Calculated properties

Calculations on BaSrScAsO$_{6}$ (space group F-43m) with G0W0+BSE yield a refractive index at 589 nm including excitonic effects of 2.085.
Calculations on SmLa$_{2}$O$_{4}$Br (space group P4/mmm) with PBEsol (remark: without LO-TO splitting) yield a top zone-centre optical mode of 526 1/cm.